r²SCAN run on arsenic impurity occupying silicon site 1 in plane 5, surrounded by 4 Si, at an amorphous Ti0.50Si0.50 contact on silicon (sample 11) finished: volume increase due to the dopant = 2.31 Å^3, energy remaining after the dopant is removed = 0.00067 eV, residual volume change after dopant removal (absolute value) = 0.079 Å^3
r²SCAN run on substitutional P on Ge site 6 (7 Ti, 1 Ge and 1 Si neighbors) in the amorphous Ti0.50(Si,Ge)0.50 contact film on Si0.5Ge0.5 (sample 4) finished: volume increase due to the dopant = 0.234 Å^3, energy remaining after the dopant is removed = 0.00086 eV, residual volume change after dopant removal (absolute value) = 0.19 Å^3